amorphous In-Ga-Zn-O (In:Ga:Zn = 2:1:1), O atom (bonded to 1 Ga and 2 Zn; 3.28 Å from the defect) at interstitial H (charge -1; as a hydroxyl; nearest metals In at 2.4 Å, In at 2.6 Å, Zn at 2.6 Å, In at 2.6 Å and In at 3.3 Å) by r2SCAN (remark: such values missed their lab check; a learned potential made the glass; it may ionize in a larger cell; metals trap two of the electrons, and in HSE06 such forms are almost never as stable as charge +1) → C_Q (e²qQ/h) of ¹⁷O 5.32 MHz, EFG tensor asymmetry 0.42